Calculated properties

Mg_Si–C_i in 4H-carborundum (4H polytype, charge -1, spin 1/2, on the quasi-cubic site of Si, about Cs symmetry, nucleus: Si with 4 C at 1.78 to 1.87 Å, 1.78 Å from the atom with the most spin, mean of 2 alike) was studied in PBEsol on HSE06 geometries (remark: the isotropic part lacks core polarization), where its isotropic part of the ²⁹Si hyperfine tensor equals -84.5 MHz and its anisotropic HF interaction constant b for ²⁹Si (defined by A∥ = a + 2b) equals -9.99 MHz.